Q: What does r²SCAN+rVV10 give for the reaction C6H13S* + H2 → HexSH + H* at a full inhibitor layer of hexanethiol (bound by HexSH → C6H13S* + ½ H2; 5.6 per nm²) on clean TiN(100) surface (1.78 nm² surface unit cell)?
A: The d$_{TS}$(H–S) of the bond formed in the reaction is 1.35 Å, the transition-state distance of the cleaved H-H bond is 2.28 Å and the TS imaginary frequency (lower bound) is 317 cm⁻¹.

Task: estimate the r²SCAN+rVV10 result for the reaction CH3S* + H2O → MeSH + OH* at a full inhibitor layer of methanethiol (bound by MeSH → CH3S* + ½ H2; 8.1 per nm²) on bare tungsten(110) (1.48 nm² surface unit cell) (remark: other bonds change too).
Answer: d$_{TS}$(H–S) of the bond formed in the reaction 1.52 Å, d$_{TS}$(O–H) of the bond cleaved in the reaction 1.35 Å, shorter of the two scissile sulfur–tungsten bond distances at the transition state 2.85 Å, longer of the two scissile S–W bond lengths in the TS geometry 3.46 Å, TS imaginary frequency (lower bound) 829 cm⁻¹ and ZPE correction to E$_{TS}$ (reference: separated reactants) -0.04 eV